Calculated properties

Within HSE06, K2FeP2S6 (P21/c, #14) is found to have a computed minimum direct energy gap of 3.45 eV.
Within r²SCAN+rVV10, Tl2Sn3Cl8 (C2/m, #12) is found to have a number of electrons in occupied 3p states per Cl atom of 5.4 and a DOS-weighted average of E − E_VBM over occupied Cl 3p states of -2.72 eV.
Within r²SCAN, Ga4SnS7 (Pmn21) is found to have an electron mass parallel to the c-axis of 0.89 m0, an electron effective mass along b of 0.94 m0 and an electron effective mass along a of 1.6 m0.
Ni8Al2As (Immm, #71) was studied in r²SCAN, where its mean Bader basin volume V_Bader of Ni equals 12.9 Å3, its mean Bader basin volume V_Bader of Al equals 5.4 Å3 and its mean Bader basin volume V_Bader of As equals 13.7 Å3.
Within r²SCAN+rVV10, In3UPu2Te6 (C2/m) is found to have an enthalpy of formation of -0.88 eV atom⁻¹.
monoclinic Li6PS5I was studied in r²SCAN, where its electron DOS mass mde equals 0.44 m0, its CB effective density of states at 300 K equals 7.3e+18 per cm³, its energy distance from the lowest conduction band to the next equals 0.64 eV, its effective mass of a hole (m*h) equals 2.4 m0, its mdh* equals 2.7 m0 and its hole effective density of states (Nv) at 300 K equals 1.1e+20 per cm³.
Within r²SCAN, Ba2CeO4 (I4/mmm, #139) is found to have an atomic volume of 19.0 Å³/atom.
Cu2BrCl3 (C2/m, #12) was studied in r²SCAN+U+rVV10, where its enthalpy of formation equals -0.67 eV atom⁻¹.
Sc5Tl6 (Immm, #71) was studied in r²SCAN, where its total DOS at the Fermi energy calculated with SOC equals 0.53 per eV per atom.
Within r²SCAN+U+rVV10, InVF3 (C2/m, #12) is found to have an intralayer electron effective mass of 0.62 m0, an electron DOS mass mde of 2.0 m0, a CB effective density of states at 300 K of 7.1e+19 per cm³, a separation between the lowest conduction band and the next one of the same spin of 0.50 eV, an effective mass of a hole (m*h) of 4.9 m0 and an in-plane hole effective mass m*h,∥ of 3.8 m0.
KCu2HfBr8 (P-1, #2) was studied in r²SCAN+rVV10, where its energy offset ΔE to the next same-spin valence band equals 0.12 eV.
Within r²SCAN, Ti6Ni2N (C2/m) is found to have a plasma frequency of 2.64 eV, a Fermi-surface rms average of vF of 2.12 ×10⁵ m/s, a ρ·λ of 16.0 ×10⁻¹⁶ Ω m², a smallest principal plasma frequency of 2.19 eV, a largest principal value of ωp of 3.03 eV and a ρλ product along the best axis of 13.6 ×10⁻¹⁶ Ω m².